First-principles data

formula & system & functional & remark & result \\
\hline
bond-breaking step MoCl5* → MoCl4* + Cl* on hydrogen-precovered molybdenum (110), 10.7 H nm⁻² & 1.12 nm² cell & harmonic transition-state theory on RPBE//rev-vdW-DF2 & the layer rearranges into a higher form than its reference, and a lower one may exist; an adsorbed state may be short-lived; it may split as it lands; a ligand has nearly left the adsorbed molecule; the saddle has no imaginary mode on a rigid slab; may be too fast, as any rise to the separated fragments isn't counted & log10 of the rate constant of the forward reaction in s⁻¹ at 200 °C 12.1; log10 of the rate constant of the forward reaction in s⁻¹ at 300 °C 12.2; log10 of the rate constant of the forward reaction in s⁻¹ at 400 °C 12.2 \\
reaction Ru(cymene)(chd)* + O* → Ru(cyclo[C(C(CH3)2)CHCHC(CH3)CHCH])(chd)* + OH* on Ru(0001) & chd: 1,3-cyclohexadiene, cymene: p-cymene & harmonic transition-state theory on rev-vdW-DF2 & this method missed its lab check on barriers & log10 of the site-normalized forward rate constant in s⁻¹ at unit coverages, 200 °C -0.7; log10 of the site-normalized forward rate constant in s⁻¹ at unit coverages, 300 °C 1.7; log10 of the site-normalized forward rate constant in s⁻¹ at unit coverages, 400 °C 3.4 \\